First-principles data

Sc4BiAs2 (space group P21/m), neutral Sc vacancy defect (3-fold site), 28-atom simulation cell | PBEsol | density of states within about 0.4 eV of the Fermi energy: 0.598 states/eV per atom
CoSe (space group R3m) | PBEsol | density of states within about 0.4 eV of the Fermi energy: 0.831 states/eV per atom